formula; symmetry; case; method; remark; result
gaseous HCOCl; -; name: formyl chloride; r²SCAN-D4//ωB97X-D3(BJ); -; adiabatic ionisation potential (AIP) 11.20 eV
gas-phase dissociation Ir(MeCp)(cod)⁻ → Ir(cod)⁻ + MeCp; -; cod: 1,5-cyclooctadiene; ωB97M-V//ωB97X-D3(BJ); "not checked against measurements; the ion is at best metastable"; ΔE_diss(0 K) 3.89 eV
H2S adsorbed on fluorinated monoclinic HfO2(-111), with 18.3 F per nm²; -; coverage 0.76 per nm², intact; HSE06-D3//r²SCAN+rVV10; "not checked against measurements; the surface is metastable, as it has a lower form; a bond of the surface opens"; binding energy to the surface (negative if bound) -0.72 eV
interstitial H in amorphous In-Ga-Zn oxide (In:Ga:Zn = 3:2:1); -; 174-atom sample no. 1; r²SCAN + transition-state theory; "a learned potential made the glass; not checked against measurements"; "H/D diffusivity ratio, DH/DD, at 100 °C 3.2; H/D diffusivity ratio, DH/DD, at 200 °C 2.3; H/D diffusivity ratio, DH/DD, at 300 °C 1.9; H/D diffusivity ratio, DH/DD, at 400 °C 1.7"
first-order saddle point on the gas-phase ligand-exchange pathway from HfCl4 + Zn(C2H5)2 to Hf(C2H5)Cl3 + Zn(C2H5)Cl; -; singlet path; ωB97X-D3(BJ); -; "r(Zn–Cl) for the bond being formed 2.70 Å; BO_Mayer(Zn–Cl) of the forming bond 0.21"
Cl on O's site in amorphous InGaZnO4 of low density (4.75 g/cm³); -; charge +1, as a chloride ion, with Cl bonded to Ga at 2.32 Å, In at 2.50 Å; r2SCAN meta-GGA; a learned potential made the glass; "wavenumber of the highest harmonic normal mode of the defect in a frozen host 255 cm-1; net Bader charge of that chlorine atom -0.59 e"
gaseous TaHCl; -; name: chlorohydridotantalum; ωB97M-V//ωB97X-D3(BJ); "not checked against measurements; a ground state's spin is unsure"; "ionization energy without geometry relaxation 7.73 eV; adiabatic ionisation potential (AIP) 7.44 eV; electron affinity (vertical) 1.28 eV; adiabatic electron affinity (EA_a) 1.48 eV; VDE of the anion 1.69 eV"
HF adsorbed on Si(100)-(2×1), with one Cl on each dimer atom; -; coverage 0.85 per nm², intact; r²SCAN+rVV10; not checked against measurements; binding energy to the surface (negative if bound) -0.30 eV
a-InGaZnO (In:Ga:Zn = 1:1:2); -; "O atom (bonded to 1 In, 1 Ga and 2 Zn; 2.44 Å from the defect) at an O vacancy (charge +2; the missing O was bonded to 1 In, 1 Ga and 2 Zn; nearest metals Zn at 2.4 Å, In at 2.4 Å, Zn at 2.6 Å, Ga at 2.8 Å and Ga at 3.6 Å)"; LAK on r²SCAN geometries; "such values missed their lab check; a learned potential made the glass; includes a lasting rearrangement of the glass; the sign means little, as η is near 1"; ¹⁷O NMR quadrupolar coupling parameter C_Q -1.78 MHz
gas-phase reaction HfI4 + B(OH)(OSiH3)2 → Hf(OB(OSiH3)2)I3 + HI; -; "second reactant: a molecular model of boron's hydroxyl; surface modeled: silica"; PBE0-D3(BJ)//ωB97X-D3(BJ); "not checked against measurements; the new group bends back onto the metal, which a surface may not allow"; ΔH of reaction at 298 K -5.0 kJ/mol
α-quartz SiO2(0001) with 9.7 geminal silanols per nm²; -; "surface O atom (bonded to Si; accepting an H bond from N, accepting an H bond from O; level with the adsorbate-free surface's top heavy atom) beside reacted HNEtMe (turned into C3H10N (with H from the slab, with no bond to the surface)), coverage 0.70 per nm²"; r²SCAN+rVV10; other products may be lower; "d(O–Si) 1.59 Å; r(H···A) as hydrogen-bond acceptor from O–H 1.48 Å; r(H···A) as hydrogen-bond acceptor from N–H 1.36 Å"
Pt2Al3; P-3m1; stoichiometric crystal; r²SCAN + transition-state theory with r²SCAN vibrations; "this method missed its lab check on diffusion in compounds; a lower path may exist"; "Arrhenius activation energy of the c-axis mass-transport diffusion coefficient of Pt (not the tracer coefficient) at 300 °C 4.72 eV; log₁₀ of the c-axis Pt diffusivity for net mass transport (not the tracer diffusivity) in cm²/s at 100 °C -63.2; log₁₀ of the c-axis Pt diffusivity for net mass transport (not the tracer diffusivity) in cm²/s at 300 °C -41.0; log₁₀ of the c-axis Pt diffusivity for net mass transport (not the tracer diffusivity) in cm²/s at 400 °C -34.8; D0 of Pt for net transport (not tracer), ∥ c 3 cm²/s; activation volume for net-transport (non-tracer) diffusion of Pt along the c axis 0.92 atomic volumes"
gas-phase dissociation LaEtCl2 → LaEtCl + Cl; -; -; B2GP-PLYP-D3(BJ)//ωB97X-D3(BJ); not checked against measurements; BDE at 0 K 5.37 eV
neutral N atom interacting with a neutral Ge atom in vacuum; -; lowest electronic state found; scalar-relativistic r²SCAN; -; "HOMO level at 0.125 Å separation -2.51 eV; HOMO level at 0.15 Å separation -2.46 eV; HOMO level at 0.2 Å separation -2.44 eV; HOMO level at 0.25 Å separation -1.73 eV; HOMO level at 0.3 Å separation -1.91 eV; HOMO level at 0.35 Å separation -2.18 eV"
charge-compensated Y/Ti co-doped polar orthorhombic Hf0.5Zr0.5O2 (Pca2_1) with Y on 6.25% and Ti on 3.12% of cation sites and vacancies on 1.56% of O sites; -; stress-free, one quasi-random Zr15Hf14Y2TiO63 cell, single domain, axis 1 the long one and 3 along the polarization as counted from fluorite; HSE06 hybrid DFT; not checked against measurements; "stiffness coefficient C11 303 GPa; stiffness coefficient C22 385 GPa; stiffness coefficient C33 389 GPa; stiffness coefficient C23 121 GPa; stiffness coefficient C13 84 GPa; stiffness coefficient C12 114 GPa"
Cu2O(100) with 5.6 bridging OH/nm² (model of native copper oxide); -; tetrakis(dimethylamido)titanium adsorbed, 1.43 nm² cell, gas at 10 Pa; transition-state theory on HSE06-D3(BJ)//r²SCAN+rVV10; not checked against measurements; log10(equilibrium coverage) of the molecularly adsorbed species at 250 °C, as a fraction of sites and with reactions neglected -3.5